the gas-phase dissociative ionization e⁻ + InMeBr2 → InMeBr + Br⁺ + 2 e⁻ by ωB97M-V//ωB97X-D3(BJ) (remark: not checked against measurements) -> thermochemical threshold energy at 0 K 15.09 eV
the gas-phase dissociative ionization e⁻ + C2H5F → CH2F⁺ + CH3 + 2 e⁻, parent molecule: fluoroethane by PBE0-D3(BJ)//ωB97X-D3(BJ) -> thermochemical threshold energy at 0 K 12.98 eV
gas-phase dissociative electron attachment e⁻ + Zr(NH2)2(NMe2) → Zr(NH2)2⁻ + NMe2 by ωB97M-V//ωB97X-D3(BJ) (remark: not checked against measurements) -> thermochemical threshold energy at 0 K 3.46 eV
dissociative attachment process e + RuF2Cl2 → Cl⁻ + RuF2Cl in the gas phase by B2GP-PLYP-D3(BJ)//ωB97X-D3(BJ) (remark: not checked against measurements; a ground state's spin is unsure) -> thermochemical threshold energy at 0 K -1.32 eV
gas-phase DEA channel GaCl2(OH2) + e⁻ → GaCl(OH2)⁻ (as loosely bound fragments) + Cl by PBE0-D3(BJ)//ωB97X-D3(BJ) (remark: not checked against measurements) -> thermochemical threshold energy at 0 K 1.97 eV
electron-attachment-induced fragmentation of vapor-phase SiHClI2 into SiClI2⁻ and neutral H by PBE0-D3(BJ)//ωB97X-D3(BJ) (remark: not checked against measurements) -> thermochemical threshold energy at 0 K 0.38 eV
gas-phase dissociative ionization e⁻ + Ta(NEt)H3 → Ta(NEt)H2⁺ + H + 2 e⁻ by B2GP-PLYP-D3(BJ)//ωB97X-D3(BJ) (remark: not checked against measurements) -> thermochemical threshold energy at 0 K 10.27 eV
the gas-phase dissociative electron attachment e⁻ + HfCp2H → HfCpH + Cp⁻ by ωB97M-V//ωB97X-D3(BJ) (remark: not checked against measurements; a ground state's spin is unsure; spin-contaminated; a structure keeps a stray imaginary mode) -> thermochemical threshold energy at 0 K 3.08 eV
gas-phase electron-impact dissociative ionization e + MoCl3I → MoCl2I⁺ + Cl + 2e by PBE0-D3(BJ)//ωB97X-D3(BJ) (remark: not checked against measurements) -> thermochemical threshold energy at 0 K 12.15 eV
electron-attachment-induced fragmentation of vapor-phase ReBr5 into ReBr4⁻ and neutral Br by ωB97M-V//ωB97X-D3(BJ) (remark: not checked against measurements; far from the other functionals) -> thermochemical threshold energy at 0 K -1.84 eV
the gas-phase ion-pair formation e⁻ + WO2(OH) → WO(OH)⁺ + O⁻ + e⁻ by CCSD(T)//ωB97X-D3(BJ) (remark: not checked against measurements) -> thermochemical threshold energy at 0 K 13.91 eV
gas-phase ion-pair formation e⁻ + SiCl(OEt) → Si(OEt)⁺ + Cl⁻ + e⁻ by ωB97M-V//ωB97X-D3(BJ) (remark: not checked against measurements) -> thermochemical threshold energy at 0 K 7.08 eV
gas-phase dissociative ionization e⁻ + SnCl2(NEtMe) → SnCl2⁺ + NEtMe + 2 e⁻ by r2SCAN-D4//ωB97X-D3(BJ) (remark: not checked against measurements) -> thermochemical threshold energy at 0 K 10.90 eV
the gas-phase dissociative electron attachment e⁻ + RuF2(OH) → RuF(OH) + F⁻ by r2SCAN-D4//ωB97X-D3(BJ) (remark: not checked against measurements) -> thermochemical threshold energy at 0 K 0.56 eV
gas-phase ion-pair formation e⁻ + SnMe(vinyl) → SnMe⁺ + C2H3⁻ + e⁻ by PBE0-D3(BJ)//ωB97X-D3(BJ) (remark: not checked against measurements) -> thermochemical threshold energy at 0 K 8.96 eV
the gas-phase dissociative ionization e⁻ + NHSiMe3 → (CH3)2SiNH⁺ + CH3 + 2 e⁻, parent molecule: trimethylsilylaminyl radical by CCSD(T)//ωB97X-D3(BJ) (remark: not checked against measurements) -> thermochemical threshold energy at 0 K 10.13 eV
the gas-phase dissociative ionization e⁻ + BMe(NMe2)2 → B(NMe2)2 + CH3⁺ + 2 e⁻ by PBE0-D3(BJ)//ωB97X-D3(BJ) (remark: not checked against measurements) -> thermochemical threshold energy at 0 K 14.12 eV
dissociative attachment process e + IrOCl2 → O⁻ + IrCl2 in the gas phase by CCSD(T)//ωB97X-D3(BJ) (remark: not checked against measurements; some of this molecule's thresholds have a large triples correction) -> thermochemical threshold energy at 0 K 2.91 eV
gas-phase electron-impact dissociative ionization e + BHF → BH⁺ + F + 2e by CCSD(T)//ωB97X-D3(BJ) (remark: not checked against measurements) -> thermochemical threshold energy at 0 K 15.99 eV
electron-impact fragmentation of MnH(CO)2 gas into the cation Mn(CO)2⁺ and the atomic anion H⁻ by B2GP-PLYP-D3(BJ)//ωB97X-D3(BJ) (remark: not checked against measurements; a ground state's spin is unsure; spin-contaminated) -> thermochemical threshold energy at 0 K 8.02 eV
dissociative attachment process e + CHFClBr → Br⁻ + CHFCl in the gas phase by PBE0-D3(BJ)//ωB97X-D3(BJ) (remark: not checked against measurements) -> thermochemical threshold energy at 0 K -0.58 eV
reaction GeH3(g) + e⁻ → GeH2⁺(g, loosely bound complex) + H(g) + 2e⁻ by PBE0-D3(BJ)//ωB97X-D3(BJ) (remark: not checked against measurements) -> thermochemical threshold energy at 0 K 11.25 eV
electron-impact fragmentation of VO2 gas into the cation VO⁺ and the atomic anion O⁻ by CCSD(T)//ωB97X-D3(BJ) (remark: not checked against measurements; some of this molecule's thresholds have a large triples correction) -> thermochemical threshold energy at 0 K 11.61 eV
gas-phase dissociative ionization e⁻ + Hmmp → (CH3)2COH⁺ + CH2OMe + 2 e⁻, parent molecule: 1-methoxy-2-methyl-2-propanol by r2SCAN-D4//ωB97X-D3(BJ) -> thermochemical threshold energy at 0 K 9.35 eV